Q: What does MPB, on r2SCAN with the gap of HSE06 give for YAgP2S6 [P-31c]?
A: The shortest wavelength at which a waveguide's dispersion is anomalous is 670 nm.

Task: estimate the MPB, on r2SCAN with the gap of HSE06 result for SrThTa2O8 [C2].
Answer: shortest wavelength at which a waveguide's dispersion is anomalous 568 nm